Simulation summary

amorphous Ga0.6La0.4O1.5 on GaN was studied in r2SCAN with hybrid band edges (remark: a learned potential made the glass; this method failed a lab check: barrier for electrons), where its conduction band offset Ec(Ga0.6La0.4O1.5) − Ec(GaN) equals 1.182 eV.

the tetragonal CuInSe2(110)/tetragonal InGaAs2(100) [zincblende (110)] interface was studied in HSE06 (remark: not checked against measurements), where its valence band offset Ev(CuInSe2) − Ev(InGaAs2) equals -0.23 eV and its conduction band offset Ec(CuInSe2) − Ec(InGaAs2) equals -0.09 eV.

Within r2SCAN+rVV10, I41/amd Sn(110) on P21/m TaSe3(10-1) is found to have a work of separation (WoS) of 0.53 J m-2, a shortest distance across the interface of 2.89 Å and a work function of Sn minus that of TaSe3 of -0.69 eV.

fluorite ThO2(111) grown on monoclinic Y2Si2O7(110) was studied in r2SCAN+rVV10, where its work of separation (WoS) equals 1.28 J m-2, its shortest distance across the interface equals 2.21 Å and its interfacial dipole equals -0.05 eV.

Within r2SCAN+rVV10 with HSE06 band edges, P6222 NbGe2(0001) on P3121 Te(10-10) (remark: this method failed a lab check: a barrier's change between two metals on one substrate) is found to have a Schottky barrier to the conduction band of 0.40 eV and a Schottky barrier to the valence band of 0.01 eV.

cubic TiRu(111) grown on trigonal Ag2BaS2(0001) was studied in r2SCAN+rVV10 (remark: this method failed a lab check: work of separation), where its work of separation (WoS) equals 2.68 J m-2.

Within r2SCAN with HSE06 band edges, LaB6 on GaN(000-1) (remark: this method failed its lab check) is found to have a Schottky barrier to the conduction band of 1.03 eV and a Schottky barrier to the valence band of 2.13 eV.

Within r2SCAN+rVV10, pyrochlore Bi2Ir2O7(111) grown on rhombohedral RbLuSe2(0001) (remark: this method failed a lab check: work of separation) is found to have a work of separation (WoS) of 0.67 J m-2.

cubic VN(100) on a hexagonal CuScO2(10-10) substrate was studied in r2SCAN+rVV10 with HSE06 band edges (remark: this method failed a lab check: a barrier's change between two metals on one substrate), where its Schottky barrier to the conduction band equals 1.67 eV and its Schottky barrier to the valence band equals 1.98 eV.

Within r2SCAN with HSE06 band edges, the interface between TaAl3 and diamond(001) (remark: this method failed its lab check) is found to have a Schottky barrier to the conduction band of 4.20 eV and a Schottky barrier to the valence band of 1.10 eV.

Within r2SCAN+rVV10 with HSE06 band edges, the zircon-type TbAsO4(100)/trigonal Hf2N2S(0001) interface (remark: 4f levels left out) is found to have a valence band offset Ev(TbAsO4) − Ev(Hf2N2S) of -3.46 eV and a conduction band offset Ec(TbAsO4) − Ec(Hf2N2S) of 0.79 eV.

hexagonal LaZn5(10-10) grown on L21 Co2FeAl(110) was studied in r2SCAN+rVV10, where its work of separation (WoS) equals 3.32 J m-2, its shortest distance across the interface equals 2.38 Å and its work function of LaZn5 minus that of Co2FeAl equals -0.56 eV.